{"compound": "ordered In0.5Ga0.5S", "system": "ultrathin sheet", "method": "MACE-MPA-0+D3(BJ) (machine-learned potential)", "energy of formation [eV/atom]": -0.58}
{"compound": "Pd4GeSi", "space_group": "C2/m", "method": "DFT-PBE", "energy of formation [eV/atom]": -0.48}
{"compound": "Mn4HgPb", "space_group": "P-6m2", "method": "MACE-MPA-0 (machine-learned potential)", "remark": "not the ground state", "energy of formation [eV/atom]": 0.43}
{"compound": "Ba3HfTi2O9 (barium hafnium titanium oxide)", "space_group": "Amm2", "method": "SevenNet-l3i5+D3(BJ) (machine-learned potential)", "energy of formation [eV/atom]": -3.28}
{"compound": "Pb2V2Te5", "space_group": "P-3m1", "method": "rSCAN", "remark": "doubtful: it includes the strain energy of another functional's geometry", "energy of formation [eV/atom]": -0.38}
{"compound": "Cd2ZnSe3 (cadmium zinc selenide)", "space_group": "I4/mmm", "method": "rev-vdW-DF2", "energy of formation [eV/atom]": -0.44}
{"compound": "HfTiGe2O8", "space_group": "I-4", "method": "DFT-PBE", "energy of formation [eV/atom]": -2.35}
{"compound": "Si5C3Ge2", "space_group": "Imm2", "method": "DFT-PBE", "energy of formation [eV/atom]": 0.13}
{"compound": "ordered InSe0.5S0.5", "space_group": "R3m", "method": "MACE-MPA-0 (machine-learned potential)", "remark": "doubtful: it includes the strain energy of another functional's geometry", "energy of formation [eV/atom]": -0.51}
{"compound": "Ba2LaSbO6", "space_group": "R-3", "method": "DFT (r2SCAN)", "energy of formation [eV/atom]": -2.86}
{"compound": "Ca3ZnO4 (calcium zinc oxide)", "space_group": "Imm2", "method": "DFT (r2SCAN)", "energy of formation [eV/atom]": -2.69}
{"compound": "CaMgAsI", "space_group": "Pmm2", "method": "DFT (LDA)", "energy of formation [eV/atom]": -1.06}
{"compound": "K3ScI6 (potassium scandium iodide)", "space_group": "Fm-3m", "method": "DFT (LDA)", "remark": "doubtful: it includes the strain energy of another functional's geometry", "energy of formation [eV/atom]": -1.57}
{"compound": "rocksalt ZrC", "space_group": "Fm-3m", "method": "DFT-PBEsol", "energy of formation [eV/atom]": -0.94, "observed": "formation enthalpy -1.03 eV/atom (cubic)"}
{"compound": "LaYO3", "space_group": "P3m1", "method": "revPBE", "remark": "doubtful: it includes the strain energy of another functional's geometry", "energy of formation [eV/atom]": -3.25}
{"compound": "MnRh3B2C2", "space_group": "P-6m2", "method": "DFT-PBE", "remark": "doubtful: it includes the strain energy of another functional's geometry", "energy of formation [eV/atom]": 0.12}